Computed values

amorphous 1:1:4 indium-gallium-zinc oxide, H that isn't a hydroxyl's at an O vacancy holding one H (charge 0; with one electron trapped on metals) | LAK on r²SCAN geometries (remark: not checked against measurements; a learned potential made the glass; such forms are almost never the stable ones; most sites may ionize in a larger cell; some sites have a separate and much higher structure than the next lower charge's) | ¹H hyperfine Fermi contact term (11-site average): 73 MHz | lowest ¹H Fermi contact hyperfine coupling among 11 sites: 5.0 MHz | maximum isotropic ¹H hyperfine coupling constant over 11 sites: 141 MHz | 1σ scatter of the ¹H Fermi contact coupling over 11 sites: 50 MHz | a_iso(¹H), mean of 3 sites with 1 In and 1 Zn bonded: 84 MHz | mean isotropic hyperfine coupling constant of ¹H over the 3 sites bonded to 2 Zn: 81 MHz
Si2Zr (space group Cmcm), silicon-site calcium (Ca_Si), most stable of the symmetry-inequivalent sites | optB86b-vdW on r²SCAN geometries (remark: not checked against measurements) | heat of solution of calcium (references: bulk Ca and bulk Si): 1.98 eV
amorphous In-Ga mixed oxide with a molar In-to-Ga ratio of 2:1, O atom (bonded to 3 Ga at 1.83 to 1.93 Å), undefected host, quenched structure no. 3 | HSE06 on r²SCAN geometries (remark: such values missed their lab check; a learned potential made the glass) | ¹⁷O QCC (C_Q): 7.12 MHz
reaction Rh(MeCp)(chd)* → Rh(cyclo[CH2CHCHCHCHCH])(MeCp)* + H* on Rh(211) precovered with 7.3 CO per nm², 1.78 nm² cell, chd: 1,3-cyclohexadiene | r²SCAN+rVV10//rev-vdW-DF2 (remark: the same calculation in rev-vdW-DF2 missed its lab check on clean surfaces' barriers; the barrier may be too low, as DFT didn't follow the whole path; the slab's lower magnetic state isn't used; the clean surface's value is doubtful) | ETS(covered) − ETS(clean), both relative to the gas phase: 1.44 eV